Simulation summary

We ran r2SCAN+rVV10 on C₁₁H₁₂N₄ in P-1 and found that its bulk modulus is 12 GPa. When Br₅GaLi₄ in P3m1 is calculated with r2SCAN+rVV10 shifted to the HSE06 gap, the refractive index at long wavelengths is 1.79, the electronic permittivity is 3.19, the refractive index at 589 nm is 1.84, the birefringence at long wavelengths is 0.041, the birefringence at 589 nm is 0.045 and the Abbe number is 21. We ran r2SCAN+rVV10 shifted to the HSE06 gap on AgSnTe₃Y in P2₁/m and found that its calculated onset above band gap is 0.65 eV, its onset of direct absorption at 10 per μm is 2.12 eV, its direct absorption at 589 nm is 9.0 per μm and its efficiency of an ideal solar cell 0.5 μm thick by direct absorption is 19.0 %. When Ti6NiPt5 in C2/m is calculated with r2SCAN, the sizes of spin moments (with spin-orbit coupling, Ti) is 0.58 μB. We ran r2SCAN on Al₆HfNb in P4/mmm (remark: metallic, and in good metals electrons carry most of the heat) and found that its bulk over shear modulus is 1.17, its longitudinal sound speed is 6.97 km/s, its transverse sound speed is 4.40 km/s, its mean sound speed is 4.85 km/s, its Debye temperature is 568 K and its minimum lattice thermal conductivity is 1.4 W/(m K). We ran r2SCAN+U on F₆Fr₂Np in P-3m1 and found that its volume is 22.0 Å³/atom. We ran r2SCAN on ScRuZn4 in F-43m and found that its interband ε2 (0.5 eV) is 15, its interband ε2 (0.75 eV) is 17, its interband ε2 (1 eV) is 13, its interband ε2 (1.25 eV) is 7.3, its interband ε2 (1.5 eV) is 9.3 and its interband ε2 (2 eV) is 19. When Br₄CrHg₂Rb₂ in I4/mmm is calculated with r2SCAN+rVV10, the volume is 30.9 Å³/atom. When CaCuO₇P₂ in P-1 is calculated with r2SCAN+U, the net magnetic moment is 0.00 μB/atom. When Y3Zr in P-6m2 is calculated with r2SCAN, the net magnetic moment is 0.00 μB/atom. We ran r2SCAN on Y2Pd3AgSi4 in P-4m2 and found that its resistivity times mean free path along worst axis is 21.2 ×10⁻¹⁶ Ω m². We ran HSE06 on Cl₆HgPuTl₂ in R3 and found that its calculated band gap is 1.70 eV. When InO₈Rb₃V₂ in P-3m1 is calculated with r2SCAN, the electrons per atom (filled shells, V 3d) is 3.0, the band centre from the valence band top (filled shells, V 3d) is -2.71 eV, the electrons per atom (filled shells, O 2p) is 4.9 and the band centre from the valence band top (filled shells, O 2p) is -1.67 eV. We ran r2SCAN+rVV10 on BeGdRbTe₃ in Cmcm and found that its energy above hull is 44 meV/atom, its cohesive energy is 3.95 eV/atom, its density is 5.28 g/cm³ and its formation energy with spin-orbit coupling is -1.190 eV/atom. We ran r2SCAN on ScMn3Pt12 in P4/mmm and found that its field gradient Vzz (Sc) is -0.14 ×10²¹ V/m², its field gradient's asymmetry (Sc) is 0.00, its quadrupole coupling size (Sc) is 0.763 MHz and its highest NQR line (Sc) is 0.163 MHz. We ran r2SCAN on the 193Ir Mössbauer spectrum of Y2IrCuC in P4/mmm and found that its isomer shift against Ir metal (Ir) is 1.46 mm/s. We ran r2SCAN on Co₂Ti₄Zn₅ in P2/m and found that its mean Bader charge (Ti) is 1.25 e, its mean Bader charge (Co) is -1.24 e and its mean Bader charge (Zn) is -0.51 e. We ran r2SCAN on Co₄Hf₃Zn in R-3m and found that its states at Fermi level with spin-orbit coupling is 0.32 per eV per atom and its cohesive energy with spin-orbit coupling is 5.09 eV/atom. We ran r2SCAN on P₆Ta₅Ti₅ in Amm2 and found that its permittivity at 633 nm (ε1) is 0.58 and its permittivity at 633 nm (ε2) is 27. We ran r2SCAN+U on Cl₆K₂RbU in R3 and found that its volume is 35.8 Å³/atom. We ran r2SCAN on ScNi4Zn in F-43m and found that its colour CIELAB (L*) is 83, its colour CIELAB (a*) is 3, its colour CIELAB (b*) is 12 and its colour CIELAB (C*) is 12. When CCuMnSc₂ in P4/mmm is calculated with r2SCAN, the quadrupole coupling size (Mn) is 140 MHz, the highest NQR line (Mn) is 42.1 MHz, the field gradient Vzz (Cu) is 1.02 ×10²¹ V/m², the field gradient's asymmetry (Cu) is 0.00, the quadrupole coupling size (Cu) is 5.42 MHz and the highest NQR line (Cu) is 2.71 MHz. When Co₂FeZr in R-3m is calculated with r2SCAN, the log moment slope with log volume is 1.21 and the hydrostatic bulk modulus is 153 GPa. We ran r2SCAN + spin-orbit coupling on BiLiSSe in R3m and found that its valence spin splitting is 31 meV, its valence spin splitting coefficient α is 0.29 eV Å, its conduction spin splitting is 0.00 meV and its conduction spin splitting coefficient α is 0.08 eV Å.